{"formula": "double perovskite Ca2FeSbO6", "case": "neutral iron-on-calcium antisite (Fe_Ca), pure-element reservoirs, 40-atom supercell", "xc": "DFT-PBEsol", "remark": "not the ground state", "formation enthalpy [eV]": 5.5}